Simulation summary

Pr2GeI2 (space group P-3m1) / r²SCAN+rVV10 / CBM effective mass: 0.29 m0
Br4LiNaSn (space group Imma) / r²SCAN+rVV10 / CBM effective mass: 0.57 m0
CmIO5 (space group C2/c) / r²SCAN / CBM effective mass: 0.51 m0
BiLi3O4 (space group P42/mnm) / r²SCAN / CBM effective mass: 0.59 m0
MgO6PdPt2 (space group Cmmm) / r²SCAN / CBM effective mass: 2.50 m0
AsInLi2S4 (space group Imma) / r²SCAN / CBM effective mass: 0.55 m0
Rb2KRuO4 (space group C2) / r²SCAN / CBM effective mass: 9.20 m0
At2CaH (space group P-1) / r²SCAN+rVV10 / CBM effective mass: 0.96 m0
rhombohedral LaGaO3 (space group R-3c) / r²SCAN / CBM effective mass: 0.49 m0
Mo2O6Sc (space group P21) / r²SCAN+U / CBM effective mass: 2.40 m0
AgAlF6Zn (space group P-31c) / r²SCAN / CBM effective mass: 0.55 m0
scheelite-type CeMo2NaO8 (space group I-4) / r²SCAN+U / CBM effective mass: 4.00 m0